DFT results

(100) Pt₇ZrSi₂ surface (space group I4/mmm), 7.9 Å film by MACE-MPA-0 (machine-learned potential) → surface energy σ 1.81 J m⁻²
(11-20) NiCo surface (space group P-6m2), 6.1 Å film by LDA (remark: doubtful: it includes the strain energy of another functional's geometry) → surface energy σ 3.12 J m⁻²
(11-20) AuBa₂N surface (space group R3m), 6.0 Å film by PBEsol → surface energy σ 0.50 J m⁻²
Sc6Sb5Se (space group C2/m), (010) surface, 12.2 Å film by r2SCAN → surface energy σ 1.12 J m⁻²
(101) In₂FeSe₄ surface (space group I-42m), 15.4 Å film by r2SCAN → surface energy σ 0.47 J m⁻²
Ca3Ni2Sn4 (space group C2/m), (010) surface, 4.6 Å film by MACE-MPA-0 (machine-learned potential) → surface energy σ 0.70 J m⁻²
(111) Ni₆Y₂B surface (space group Fm-3m), 4.5 Å film by PBEsol → surface energy σ 1.49 J m⁻²
(100) B₂NP surface (space group Pmn2₁), 10.0 Å film by HISS (remark: doubtful: it includes the strain energy of another functional's geometry) → surface energy σ 0.02 J m⁻²